{"formula": "Ba2GeO2Te2", "sg": "P21/m", "xc": "r²SCAN", "calculated widest gap near the Fermi level [eV]": 1.300, "calculated gap between filled and empty levels [eV]": 1.300}
{"formula": "VIn4", "sg": "Im-3m", "xc": "MACE-MPA-0 (machine-learned potential)", "volume [Å³ per atom]": 25.0}
{"formula": "MgLa2Si2", "sg": "P4/mbm", "case": "neutral missing Mg atom (v_Mg), 30-atom cell", "xc": "r²SCAN", "mean outward shift of the defect site's first shell of neighbours [Å]": 0.105, "largest shift of a host atom [Å]": 0.110}
{"formula": "Ag8Cu", "sg": "R-3", "case": "(0001) surface, 13.8 Å film", "xc": "LDA", "density of states within about 0.2 eV of the Fermi level [states/eV per atom]": 0.316}
{"formula": "Nb4N5", "sg": "I4/m", "case": "Hf substituting for Nb, 1 in 16", "xc": "optB86b-vdW", "density of states within about 0.4 eV of the Fermi level [states/eV per atom]": 0.229}
{"formula": "Ca4PtAu", "sg": "P4/mmm", "xc": "HSE06", "density of states within about 0.2 eV of the Fermi level [states/eV per atom]": 0.344}
{"formula": "Y2Sc2GaN5", "sg": "R3m", "case": "Zr on the Sc site (Zr_Sc) (site 2 of 2), 1 in 6", "xc": "r²SCAN", "substitution energy [eV]": -0.13}
{"formula": "WAlO4", "sg": "C2/m", "case": "Ta on the Al site (Ta_Al), 25% Ta", "xc": "r²SCAN", "calculated widest gap near the Fermi level [eV]": 0.993, "calculated gap between filled and empty levels [eV]": 0.000}
{"formula": "KMgAuSe2", "sg": "P2/c", "xc": "HSE06", "calculated widest gap near the Fermi level [eV]": 2.976, "calculated gap between filled and empty levels [eV]": 2.976}
{"formula": "Hf2PbC MAX phase", "case": "P on the C site (P_C), 1 in 8", "xc": "r²SCAN", "remark": "doubtful", "substitution energy [eV]": 0.51}
{"formula": "shandite Co3Sn2Se2", "sg": "R-3m", "case": "neutral missing Co atom (v_Co), 28-atom cell", "xc": "HISS", "largest spin moment on one atom [μB]": 1.800}
{"formula": "NiCo2Se4", "sg": "I41/amd", "case": "Sb on the Se site (Sb_Se), 1 in 16", "xc": "N12", "density of states within about 0.4 eV of the Fermi level [states/eV per atom]": 0.582}
{"formula": "NiCO5", "sg": "P1", "xc": "LDA+U", "remark": "doubtful: the run may have ended in a false, metastable or unconverged electronic or spin state", "magnetic moment [μB per atom]": 0.29}
{"formula": "Cu3In2", "sg": "P-3m1", "case": "(0001) surface plane, 16.1 Å film", "xc": "HSE06", "calculated band gap [eV]": 0.00}
{"formula": "InAl5As3Sb3", "sg": "P3m1", "case": "neutral Al-on-Sb antisite (site 3 of 3), 36-atom cell", "xc": "HSE06", "remark": "doubtful: the moment doesn't fit the electron count, so bands are partly filled on this k-mesh", "calculated gap between filled and empty levels [eV]": 0.000, "net spin moment of the cell [μB]": 1, "largest spin moment on one atom [μB]": 0.072}
{"formula": "Ag2CuTiS4", "sg": "I-42m", "xc": "SG4", "density of states within about 0.4 eV of the Fermi level [states/eV per atom]": 0.548}